DFT results

amorphous In-Ga-Zn oxide (In:Ga:Zn = 3:1:2), metal with a share of the trapped electrons at interstitial H (charge -1; with two electrons trapped on metals) by LAK ΔSCF on r2SCAN geometries (remark: not checked against measurements; a learned potential made the glass; without the cell's charged background, about 0.2 eV higher per unit of positive charge; most sites may ionize in a larger cell; some sites aren't minima in HSE06; most sites include a lasting rearrangement of the glass; most sites are probably less stable than at charge +1) -> core-level In 3d binding-energy shift (relative to its element's mean in the defect-free film, mean over 34 sites where that is In) -0.45 eV, core-level In 3d binding-energy shift (relative to its element's mean in the defect-free film, lowest of 34 sites where that is In) -1.18 eV, core-level In 3d binding-energy shift (relative to its element's mean in the defect-free film, highest of 34 sites where that is In) 0.00 eV, core-level In 3d binding-energy shift (relative to its element's mean in the defect-free film, mean over the 16 sites where it's bonded to 4 O) -0.40 eV, core-level In 3d binding-energy shift (relative to its element's mean in the defect-free film, mean over the 8 sites where it's bonded to 5 O) -0.52 eV
InP, C_P–Sn_In complex, charge 0, atom: In with 1 C at 2.27 Å and 3 P at 2.59 to 2.60 Å, 2.3 Å from the defect by r2SCAN ΔSCF (remark: such values missed their lab check, which had only other elements; one k-point can split like atoms by about 0.3 eV) -> core-level In 3d binding-energy shift (relative to the perfect crystal) -0.13 eV, initial-state part of the In 3d shift (relative to the perfect crystal) -0.16 eV, final-state (screening) part of the In 3d shift (relative to the perfect crystal) 0.03 eV
amorphous In-Ga-Zn oxide (In:Ga:Zn = 2:1:3), In atom (neighbours O at 2.06, 2.09, 2.21, 2.36 and 2.41 Å; H at 1.86 Å; nearest metal Zn at 3.11 Å; 1.86 Å from the defect) at interstitial H (charge -1; as H on metal; nearest metals In at 1.9 Å, In at 2.5 Å, In at 2.5 Å, Zn at 2.5 Å and Ga at 2.7 Å) by r2SCAN ΔSCF (remark: not checked against measurements; a learned potential made the glass; usually not the lowest form at this charge; without the cell's charged background, about 0.2 eV higher per unit of positive charge) -> core-level In 3d binding-energy shift (relative to its element's mean in the defect-free film) -0.27 eV
amorphous indium gallium zinc oxide with an atomic ratio of In:Ga:Zn = 2:3:1, In atom (with a share of the trapped electrons; neighbours O at 2.12, 2.25, 2.26 and 2.37 Å; nearest metal Ga at 2.51 Å; 3.59 Å from the defect) at interstitial H (charge -1; as a hydroxyl; nearest metals Zn at 2.3 Å, Zn at 2.4 Å, In at 2.6 Å, Ga at 2.6 Å and Ga at 2.7 Å) by LAK ΔSCF on r2SCAN geometries (remark: not checked against measurements; a learned potential made the glass; metals trap two of the electrons, and in HSE06 such forms are almost never as stable as charge +1; includes a lasting rearrangement of the glass; without the cell's charged background, about 0.2 eV higher per unit of positive charge) -> core-level In 3d binding-energy shift (relative to its element's mean in the defect-free film) -0.36 eV
amorphous indium gallium zinc oxide with an atomic ratio of In:Ga:Zn = 3:2:1, In atom (neighbours O at 2.02, 2.07, 2.18, 2.22, 2.30 and 2.50 Å; nearest metal In at 3.00 Å), defect-free quenched configuration #5 by HSE06 ΔSCF on r2SCAN geometries (remark: not checked against measurements; a learned potential made the glass) -> core-level In 3d binding-energy shift (relative to its element's mean in the defect-free film) -0.10 eV
amorphous In-Ga-O with In:Ga = 2:1, In atom (with a share of the trapped electrons; neighbours O at 2.08, 2.25, 2.28, 2.28 and 2.29 Å; nearest metal In at 3.01 Å; 2.08 Å from the defect) at an O vacancy (charge 0; the missing O was bonded to 3 In and 1 Ga; nearest metals In at 2.0 Å, In at 2.1 Å, In at 2.1 Å, Ga at 2.3 Å and Ga at 4.0 Å) by HSE06 ΔSCF on r2SCAN geometries (remark: not checked against measurements; a learned potential made the glass; it may ionize in a larger cell) -> core-level In 3d binding-energy shift (relative to its element's mean in the defect-free film) -0.64 eV
amorphous SiO2 on an amorphous InGaZnO4 substrate (structural model 2), In atom (bonded to 4 O at 2.05 to 2.14 Å and 1 Cl at 2.55 Å; bonded to the added Cl; 1.4 Å into the amorphous InGaZnO4 from the interface) at an O vacancy with added Cl (charge +1; 0.4 Å into the amorphous SiO2 from the interface) in a stack by PBEsol ΔSCF on HSE06 geometries (remark: atoms' shifts narrowly missed their lab check; one small model of the interface; includes a wider rearrangement of the stack) -> core-level In 3d binding-energy shift (relative to the mean line inside the amorphous InGaZnO4 without the defect) 0.73 eV, initial-state part of the In 3d shift (relative to the mean line inside the amorphous InGaZnO4 without the defect) 0.63 eV, final-state (screening) part of the In 3d shift (relative to the mean line inside the amorphous InGaZnO4 without the defect) 0.10 eV
amorphous In-Zn-O with In:Zn = 2:1, In atom (with a share of the trapped electrons; neighbours O at 2.09, 2.15, 2.21 and 2.34 Å; nearest metal Zn at 2.93 Å; 2.01 Å from the defect) at an O vacancy (charge 0; the missing O was bonded to 4 In; nearest metals In at 2.0 Å, In at 2.0 Å, In at 2.5 Å, In at 2.6 Å and In at 3.3 Å) by LAK ΔSCF on r2SCAN geometries (remark: not checked against measurements; a learned potential made the glass; it may ionize in a larger cell; includes a lasting rearrangement of the glass) -> core-level In 3d binding-energy shift (relative to its element's mean in the defect-free film) -0.78 eV